scalar-relativistic Hartree-Fock run on isolated neutral Cu–Re diatomic system, lowest-lying state found, measured from the free-atom dissociation limit (remark: not checked against measurements) finished: interatomic potential at 0.35 Å = 7673.0 eV, interatomic potential at 0.4 Å = 5172.2 eV, interatomic potential at 0.45 Å = 3614.9 eV, interatomic potential at 0.5 Å = 2595.1 eV, interatomic potential at 0.6 Å = 1382.8 eV, interatomic potential at 0.7 Å = 746.8 eV
scalar-relativistic LDA run on isolated neutral Os–Pt diatomic system, lowest-lying state found, measured from the free-atom dissociation limit (remark: not checked against measurements) finished: interatomic potential at 0.45 Å = 7755.7 eV, interatomic potential at 0.5 Å = 5415.8 eV, interatomic potential at 0.6 Å = 2757.9 eV, interatomic potential at 0.7 Å = 1517.0 eV, interatomic potential at 0.8 Å = 869.0 eV, interatomic potential at 0.9 Å = 511.1 eV
scalar-relativistic ωB97M-V run on isolated neutral Co–Au diatomic system, lowest-lying state found, measured from the free-atom dissociation limit (remark: not checked against measurements) finished: interatomic potential at 0.35 Å = 7589.7 eV, interatomic potential at 0.4 Å = 5146.5 eV, interatomic potential at 0.45 Å = 3616.7 eV, interatomic potential at 0.5 Å = 2608.5 eV, interatomic potential at 0.6 Å = 1394.2 eV, interatomic potential at 0.7 Å = 762.1 eV
scalar-relativistic Hartree-Fock run on isolated neutral F–Re diatomic system, lowest-lying state found, measured from the free-atom dissociation limit (remark: not checked against measurements; lacks spin-orbit coupling, which matters here) finished: interatomic potential at 1.4 Å = 5.926 eV, interatomic potential at 1.5 Å = 1.970 eV, interatomic potential at 1.6 Å = -0.263 eV
scalar-relativistic r2SCAN run on isolated neutral He–Tl diatomic system, lowest-lying state found, measured from the free-atom dissociation limit (remark: not checked against measurements; lacks spin-orbit coupling, which matters here) finished: interatomic potential at 0.6 Å = 163.5 eV, interatomic potential at 0.7 Å = 100.1 eV, interatomic potential at 0.8 Å = 63.65 eV, interatomic potential at 0.9 Å = 41.39 eV, interatomic potential at 1 Å = 27.28 eV, interatomic potential at 1.1 Å = 18.18 eV
scalar-relativistic LDA run on isolated neutral Se–Rh diatomic system, lowest-lying state found, measured from the free-atom dissociation limit (remark: not checked against measurements) finished: interatomic potential at 1.3 Å = 35.83 eV, interatomic potential at 1.4 Å = 19.94 eV, interatomic potential at 1.5 Å = 9.952 eV, interatomic potential at 1.6 Å = 3.688 eV, interatomic potential at 1.8 Å = -2.535 eV, interatomic potential at 2 Å = -4.709 eV
scalar-relativistic CCSD(T) run on isolated neutral He–S diatomic system, lowest-lying state found, measured from the free-atom dissociation limit (remark: not checked against measurements) finished: interatomic potential at 0.05 Å = 6613.9 eV, interatomic potential at 0.07 Å = 4239.0 eV, interatomic potential at 0.1 Å = 2536.4 eV, interatomic potential at 0.125 Å = 1787.6 eV, interatomic potential at 0.15 Å = 1320.9 eV, interatomic potential at 0.2 Å = 800.3 eV
scalar-relativistic PBE0 run on isolated neutral Ar–Sn diatomic system, lowest-lying state found, measured from the free-atom dissociation limit (remark: not checked against measurements) finished: interatomic potential at 0.6 Å = 958.6 eV, interatomic potential at 0.7 Å = 568.0 eV, interatomic potential at 0.8 Å = 348.1 eV, interatomic potential at 0.9 Å = 224.2 eV, interatomic potential at 1 Å = 150.3 eV, interatomic potential at 1.1 Å = 103.2 eV